Calculations on Sc(OH)F(H2O)–NHSc(OH)2(H2O) + H2O (aqueous Sc–N cleavage, ScN cluster model) (3 further explicit waters, in pure water, hydrolysis) with ωB97M-V/C-PCM//B3LYP-D4 (remark: this method missed its lab check; the change with temperature is unreliable; the metal has fewer neighbors than in many solids, so may react far more easily than its film; the metal may hold too few waters; ωB97M-V's barriers on metals are below measured ones; forms with a further bridge, which can be much lower, were left out) yield a log10 of the per-bond transition state theory rate in s⁻¹ at 80 °C in pure H2O of 2.3 and a log10 of the per-bond transition state theory rate in s⁻¹ at 160 °C in pure H2O of 3.6.
With r2SCAN-D4/SMD//B3LYP-D4, we obtain for Ge-Ge bond cleavage by HF in the germanium cluster model Ge(OH)F2-GeH3 in water (3 further explicit waters, etchant at 1 mol/L, associative path) (remark: this method missed its lab check; the change with temperature is unreliable; ωB97M-V's barriers for Ge and SiGe are far above those from measured etch rates) a log10 of the per-bond transition state theory rate in s⁻¹ at 80 °C in 1 M etchant of -14.2.
Calculations on the aqueous cleavage of the Ge-Ge bond of GeH3-GeH3 (a cluster model of germanium) by water (helped by H3PO4) (3 further explicit waters, etchant at 1 mol/L, direct path with no adduct) with ωB97M-V/C-PCM//B3LYP-D4 (remark: this method missed its lab check; the change with temperature is unreliable; ωB97M-V's barriers for Ge and SiGe are far above those from measured etch rates) yield a log10 of the per-bond transition state theory rate in s⁻¹ at 80 °C in 1 M etchant of -17.6 and a log10 of the per-bond transition state theory rate in s⁻¹ at 160 °C in 1 M etchant of -13.7.
With LC-ωPBE-D3(BJ)/SMD//B3LYP-D4, we obtain for the aqueous oxidation of the Ge-Si bond of Ge(SiH3)2(OH)-SiH3 (a cluster model of SiGe) by H2O2 with HCl (3 further explicit waters, etchant at 1 mol/L, its parts already together, multistep oxidation) (remark: this method missed its lab check; the change with temperature is unreliable; ωB97M-V's barriers for Ge and SiGe are far above those from measured etch rates) a decadic logarithm of the Eyring–Polanyi rate per bond in s⁻¹ at 80 °C with the pre-formed etchant complex at 1 mol dm⁻³ of -5.9.